DFT results

compound & symmetry & system & theory & remark & result \\
\hline
Ru$_{2}$NiAgAl$_{6}$ & #38 & - & HISS & - & calculated VBM–CBM gap 0.00 eV \\
Sc2In2AlN5 & R3m & R3m order with 12% unlike pairs & PBEsol & - & CBM effective mass 0.60 mₑ \\
NiAs-type niobium(II) sulfide & #194 & ε_[11$\bar{2}$0] = -1.5%, uniaxial & HSE06 & - & calculated VBM–CBM gap 0.00 eV \\
Ga$_{3}$PAsSb & #156 & +2% [0001] uniaxial strain, lateral dimensions fixed & HSE06 & - & calculated VBM–CBM gap 0.19 eV \\
LaCdPS & #166 & sheared by +1.8% between the [0001] and [1$\bar{1}$00] axes & optB88-vdW & - & hole eff. mass (directional harmonic avg.) 0.710 mₑ \\
InAl$_{5}$P$_{2}$As$_{4}$ & #156 & at p = 1.5 GPa & HSE06 & - & mean atomic volume 22.5 Å³/atom \\
Cu3Au-type TiPt$_{3}$ & - & +1% [001] uniaxial strain, lateral dimensions fixed & rMS-RPBEl & - & calculated VBM–CBM gap 0.00 eV \\
Mg$_{2}$Cu$_{3}$SbO$_{6}$ & #167 & - & PBEsol & - & CBM effective mass 0.69 mₑ \\
MgLuPd$_{4}$In$_{2}$ & #166 & - & rSCAN & - & average DOS within approximately ±0.2 eV of the Fermi level 0.351 states/eV per atom \\
C$_{14}$H$_{12}$N$_{2}$Se$_{4}$ & #2 & - & r2SCAN+D3(BJ) & - & E$_{f}$ 0.05 eV per atom \\
WMnAs & #129 & - & PBEsol & not the ground state & E$_{f}$ 0.13 eV per atom \\
Ni$_{3}$Pd$_{3}$Sn$_{2}$ & #11 & sheared by +4.5% between the [001] and [010] axes & vdW-DF2 & - & average DOS within approximately ±0.4 eV of the Fermi level 0.672 states/eV per atom \\
CsK$_{2}$Cl$_{3}$ & #164 & - & PET-MAD-S 1.6+D3(BJ) (machine-learned potential) & - & bulk modulus B$_{0}$ 18 GPa \\
MnPd$_{5}$Si & #123 & (001) plane strained biaxially by +3.6% & LDA & - & net magnetic moment μ 0.57 μ_B/atom \\
Ca4Sn3O10 & I4/mmm & - & HSE06 & - & mean atomic volume 13.3 Å³/atom \\
AlMoN2 & P-3m1 & on the lattice of CrMoN2 & r²SCAN & - & average DOS within approximately ±0.2 eV of the Fermi level 0.264 states/eV per atom; average electron speed at the Fermi level 6.318 10⁵ m/s \\